{"formula": "AlH(CH3)2F* → AlH(CH3)2* + F* on Al/Ir-terminated IrAl(110)", "xc": "rev-vdW-DF2", "remark": "this method missed its lab check; a bond is so stretched that an adsorbate may be little more than its pieces", "activation barrier from the adsorbed reactant [eV]": 1.15}